First-principles data

- BaGa(BO₃)F₂ (P6₃/m), vacant Ba site: r²SCAN with HSE06 band edges emission width at 300 K (electron capture at charge -1) 0.87 eV